Simulation summary

TiSeTe [#164] was studied in LDA, where its cell volume per atom equals 23.6 Å^3/atom.